[r²SCAN] NaBe4As3 (#166): hole effective mass (harmonic mean over directions) = 0.337 m_e